Calculations on TiSi2C3 (space group P3m1) (external pressure of 15 GPa) with GGA-PBEsol (remark: without LO-TO splitting) yield a highest zone-center phonon frequency of 890 cm-1.